Q: What does DFT-PBEsol give for CoAl3N (space group R3m) (remark: doubtful: it includes the strain energy of another functional's geometry)?
A: The ΔE_f is -0.17 eV/atom.

Task: estimate the DFT-PBEsol result for Sn2Mo3Hf3 (space group R32) (+2.4% biaxial strain in the (11-20) plane, other dimensions held).
Answer: calculated electronic band gap 0.00 eV

Task: estimate the PBE+U result for GaMn2Li3O6 (space group C2/m).
Answer: magnetic moment 0.00 Bohr magnetons per atom

Task: estimate the DFT-r2SCAN result for TaSiCSn (space group Pmm2).
Answer: average DOS within approximately ±0.2 eV of the Fermi level 0.529 states/eV per atom and average v_F 3.788 10⁵ m/s

Q: What does DFT (LDA) give for a 2D slab of TlBr (+3.2% biaxial strain in its plane)?
A: The E(ε) − E(0) is 9.717 meV/atom and the average in-plane stress σ_2D (+ tensile, − compressive) is 0.931 N/m.

Task: estimate the PET-MAD-S 1.6 (machine-learned potential) result for Hf5CN4 (space group C2/m) (-1% uniaxial strain along [010]).
Answer: atomic volume 11.8 Å^3/atom

Task: estimate the DFT-r2SCAN result for KZnP (space group P63/mmc) (+1% biaxial strain in the (0001) plane).
Answer: lowest zone-centre optic mode frequency (negative when imaginary) 60.14 cm^-1

Task: estimate the MACE-MPA-0 (machine-learned potential) result for TiMoSi2 (space group Pmm2) (remark: doubtful: it relaxed to a cell whose proportions differ from the given one's by over 8%).
Answer: Hill-averaged shear modulus G_H 60.92 GPa, polycrystalline Young's modulus (Hill) 163.8 GPa, Voigt-Reuss-Hill Poisson ratio ν_VRH 0.344, longitudinal sound speed in the polycrystalline material 6.643 km/s, aggregate shear-wave velocity V_S 3.238 km/s and Debye temperature from elastic constants 446.3 K

Q: What does MACE-MPA-0 (machine-learned potential) give for AlLuGa2O6 (space group R3)?
A: The C44 is 72.78 GPa, the Voigt-Reuss-Hill Poisson ratio ν_VRH is 0.310, the longitudinal sound speed in the polycrystalline material is 6.329 km/s, the aggregate shear-wave velocity V_S is 3.322 km/s and the Debye temperature from elastic constants is 506.4 K.

Task: estimate the MACE-MPA-0 (machine-learned potential) result for CeB5C (space group P4mm).
Answer: incompressibility 214 GPa

Task: estimate the DFT-r2SCAN result for AlPd2Ti2P (space group R3m).
Answer: electron effective mass m* 1.85 m0

Q: What does DFT-PBEsol give for orthorhombic AlAgO2 (+2.4% biaxial strain in the (010) plane, other dimensions held) (remark: doubtful)?
A: The static dielectric constant ε_0 is 11.4.

Q: What does revPBE+D3(BJ) give for PbCu2O2 (space group C2/c) (-0.75% biaxial strain in the (001) plane)?
A: The electron effective mass m* is 0.42 m0.

Task: estimate the WC result for GaY2N3 (space group I4/mmm).
Answer: ΔE_f -1.41 eV/atom

Task: estimate the DFT-r2SCAN result for Ca4Cr3O10 (space group I4/mmm).
Answer: maximum spin magnetic moment on a single atom 2.140 μB

Task: estimate the DFT-PBE result for Ca2K2AsSb (space group P4mm).
Answer: ΔE_f -0.82 eV/atom